DFT results

[DFT (PBEsol)] Pd5SnGe in P4/mmm, neutral Sn vacancy, 28-atom cell: mean density of states in a window of roughly ±0.4 eV centred on E_F = 0.450 states/eV per atom
[MS-B86bl] orthorhombic TiNbW2Al12 in #47, neutral W-on-Al antisite (WAl) (site 1 of 6), periodic cell with 32 atoms: mean density of states in a window of roughly ±0.4 eV centred on E_F = 0.349 states/eV per atom
[HISS] tetragonal MgSc2RuC in #123, neutral vacancy on the Mg sublattice (VMg), periodic cell with 30 atoms: mean density of states in a window of roughly ±0.4 eV centred on E_F = 0.249 states/eV per atom
[hybrid DFT (HSE06)] rhombohedral HfZr2Ti4N7 in #160, B substituting for N (BN) (site 7 of 7), doped with 4.76% boron: mean density of states in a window of roughly ±0.4 eV centred on E_F = 0.284 states/eV per atom
[PBEsol+SOC] monoclinic MnFeAlB2 in #12: mean density of states in a window of roughly ±0.4 eV centred on E_F = 0.515 states/eV per atom, maximum site-projected spin moment = 1.026 μ_B, magnitude of the largest atomic orbital magnetic moment = 0.008 μ_B
[DFT (r2SCAN)] Zr4Co7Ge6 in Im-3m, neutral Zr-on-Co antisite (6-fold site), 34-atom cell: mean density of states in a window of roughly ±0.4 eV centred on E_F = 0.519 states/eV per atom
[DFT (PBEsol)] NbMn2 Laves phase, neutral vacancy on the Mn sublattice (VMn) (site 1 of 2), periodic cell with 36 atoms: mean density of states in a window of roughly ±0.4 eV centred on E_F = 1.394 states/eV per atom
[hybrid DFT (HSE06)] orthorhombic Pd3Bi in #51, Mg substituting for Bi (MgBi) (site 2 of 2), substitution level 1/8: mean density of states in a window of roughly ±0.4 eV centred on E_F = 0.359 states/eV per atom
[DFT (PBEsol)] Ti3Fe2Al in P4/mmm, neutral Ti-on-Al antisite, 24-atom cell: mean density of states in a window of roughly ±0.4 eV centred on E_F = 0.787 states/eV per atom, near-E_F spin polarization = -0.76 %, cell spin magnetic moment = 0.576 μ_B, maximum site-projected spin moment = 0.183 μ_B
[DFT (PBEsol)] Cu2GeS3 in Imm2, O substituting for S (next to 2 Cu and 2 Ge), 1 in 15: mean density of states in a window of roughly ±0.4 eV centred on E_F = 0.156 states/eV per atom
[optB88-vdW] monoclinic ordered CaHf0.5Zr0.5Sb2 in #10: mean density of states in a window of roughly ±0.4 eV centred on E_F = 0.254 states/eV per atom
[DFT (PBEsol)] trigonal niobium(II) sulfide in #156, Mo substituting for Nb (MoNb), substitution level 1/18: mean density of states in a window of roughly ±0.4 eV centred on E_F = 0.581 states/eV per atom
[r2SCAN+D4] orthorhombic Mg6ZnGa in #38, neutral vacancy on the Zn sublattice (VZn), periodic cell with 32 atoms: mean density of states in a window of roughly ±0.4 eV centred on E_F = 0.346 states/eV per atom
[hybrid DFT (HSE06)] La3Pd6Zn2Al in P-3m1: mean density of states in a window of roughly ±0.4 eV centred on E_F = 0.405 states/eV per atom
[DFT (PBEsol)] cubic TiFeCuAl in #216, neutral Cu-on-Ti antisite (CuTi), periodic cell with 32 atoms: mean density of states in a window of roughly ±0.4 eV centred on E_F = 0.745 states/eV per atom, near-E_F spin polarization = -2.64 %, cell spin magnetic moment = 1.021 μ_B, maximum site-projected spin moment = 0.428 μ_B
[r2SCAN+SOC] monoclinic Ta2NbCN2 in #8: mean density of states in a window of roughly ±0.4 eV centred on E_F = 0.404 states/eV per atom
[DFT (r2SCAN)] permingeatite (Cu3SbSe4): mean density of states in a window of roughly ±0.4 eV centred on E_F = 0.335 states/eV per atom
[DFT (PBEsol)] D019 MoCo3 in P63/mmc, Ca substituting for Co, 1 in 18: mean density of states in a window of roughly ±0.4 eV centred on E_F = 1.010 states/eV per atom, near-E_F spin polarization = -1.54 %, cell spin magnetic moment = 2.558 μ_B, maximum site-projected spin moment = 0.318 μ_B
[DFT (PBEsol)] cubic Y4Ir7Ge6 in #229: mean density of states in a window of roughly ±0.4 eV centred on E_F = 0.386 states/eV per atom, G_VRH = 106.6 GPa, Hill-averaged Young's modulus = 265.9 GPa, elastic stiffness constant C11 = 303.4 GPa, elastic stiffness constant C12 = 111.4 GPa, elastic stiffness constant C44 = 114.3 GPa
[DFT (r2SCAN)] Hf2Nb4CN5 in P3m1, neutral N-on-C antisite, 48-atom cell: mean density of states in a window of roughly ±0.4 eV centred on E_F = 0.288 states/eV per atom
[HSE12] rhombohedral In3Te4 in #166, Al substituting for In (AlIn) (site 1 of 2), substitution level 1/12 (remark: doubtful): mean density of states in a window of roughly ±0.4 eV centred on E_F = 0.187 states/eV per atom
[SCAN+rVV10] rhombohedral Sr4CaAl9 in #166: mean density of states in a window of roughly ±0.4 eV centred on E_F = 0.416 states/eV per atom
[DFT (r2SCAN)] CeCuOS in P4/nmm, neutral O vacancy, 32-atom cell: mean density of states in a window of roughly ±0.4 eV centred on E_F = 0.416 states/eV per atom, near-E_F spin polarization = 85.91 %, cell spin magnetic moment = 7.999 μ_B, maximum site-projected spin moment = 0.969 μ_B
[HISS] tetragonal Y2CuNi3Ge4 in #115, neutral vacancy on the Ge sublattice (VGe) (site 2 of 3), periodic cell with 30 atoms: mean density of states in a window of roughly ±0.4 eV centred on E_F = 0.344 states/eV per atom
[AM05] SrCu in P63/mmc, Pt substituting for Cu (site 2 of 2), 1 in 16: mean density of states in a window of roughly ±0.4 eV centred on E_F = 0.581 states/eV per atom
[hybrid DFT (HSE06)] Ba2Pt6BSb in R-3m, neutral Pt vacancy, 30-atom cell: mean density of states in a window of roughly ±0.4 eV centred on E_F = 0.352 states/eV per atom
[DFT (PBEsol)] FeAl6 in Cmcm, Sc substituting for Al (site 2 of 3), 1 in 24: mean density of states in a window of roughly ±0.4 eV centred on E_F = 0.351 states/eV per atom
[DFT (r2SCAN)] NbPtCu4 in F-43m, Au substituting for Cu, 1 in 16: mean density of states in a window of roughly ±0.4 eV centred on E_F = 0.476 states/eV per atom
[SCAN+rVV10] K2FeRuO6 in R3m: mean density of states in a window of roughly ±0.4 eV centred on E_F = 0.178 states/eV per atom, near-E_F spin polarization = 0.70 %, maximum site-projected spin moment = 1.647 μ_B
[r2SCAN-L] delta-tungsten mononitride in #187, Cd substituting for W (CdW), substitution level 1/18: mean density of states in a window of roughly ±0.4 eV centred on E_F = 0.396 states/eV per atom
[BEEF-vdW] cubic Fe7Al4Ge6 in #229, Sn substituting for Al (SnAl), substitution level 1/8: mean density of states in a window of roughly ±0.4 eV centred on E_F = 0.564 states/eV per atom, near-E_F spin polarization = -61.15 %, cell spin magnetic moment = 16.75 μ_B, maximum site-projected spin moment = 1.624 μ_B
[DFT (PBEsol)] HfPtGa6 in R-3m: mean density of states in a window of roughly ±0.4 eV centred on E_F = 0.296 states/eV per atom, G_VRH = 45.47 GPa, Hill-averaged Young's modulus = 118.2 GPa, elastic stiffness constant C11 = 223.7 GPa, elastic stiffness constant C12 = 70.54 GPa, elastic stiffness constant C13 = 61.44 GPa